{"formula": "4H-SiC", "sg": "P63mc", "xc": "M05", "theoretical lowest direct bandgap [eV]": 5.202, "experiment": "SiC (cubic, F-43m): smallest direct gap = 6.0 eV (300 K)"}